Within PET-OMAD-S (machine-learned potential), Cs2TaSBr5 (I4mm) is found to have an isotropic shear modulus μ (Hill approximation) of 6.10 GPa, a Young's modulus E in the Hill approximation of 15.60 GPa, an elastic tensor component C11 of 24.02 GPa, an elastic tensor component C12 of 5.28 GPa, an elastic tensor component C13 of 7.95 GPa and an elastic tensor component C33 of 16.11 GPa.
Within DFT-HSE06, cubic Sr2LuFeO6 (Fm-3m) is found to have an isotropic shear modulus μ (Hill approximation) of 80.64 GPa, a Young's modulus E in the Hill approximation of 206.0 GPa, an elastic tensor component C11 of 303.9 GPa, an elastic tensor component C12 of 79.53 GPa, an elastic tensor component C44 of 64.50 GPa and a largest atomic spin magnetic moment of 2.823 Bohr magnetons.
tetragonal CuCo2GaTe4 (I-42m) was studied in MACE-MPA-0 (machine-learned potential) (remark: not the ground state), where its isotropic shear modulus μ (Hill approximation) equals 18.69 GPa, its Young's modulus E in the Hill approximation equals 49.01 GPa, its elastic tensor component C11 equals 59.07 GPa, its elastic tensor component C12 equals 33.78 GPa, its elastic tensor component C13 equals 35.86 GPa and its elastic tensor component C33 equals 60.23 GPa.
tetragonal Mn4WIn3 (P4/mmm) was studied in MACE-MPA-0 (machine-learned potential), where its isotropic shear modulus μ (Hill approximation) equals 41.46 GPa, its Young's modulus E in the Hill approximation equals 107.5 GPa, its elastic tensor component C11 equals 144.5 GPa, its elastic tensor component C12 equals 69.77 GPa, its elastic tensor component C13 equals 74.15 GPa and its elastic tensor component C33 equals 90.82 GPa.